According to r2SCAN+rVV10, a NbNi3(0001) slab (P63/mmc) (8.5 Å thick film) has a surface energy γ of 2.62 J/m².

At the DFT-HSE06 level, an Ag7Cu2(10-11) slab (R-3) (8.3 Å thick film) shows an electronic density of states near the Fermi level (within about 0.2 eV) of 0.236 states/eV per atom.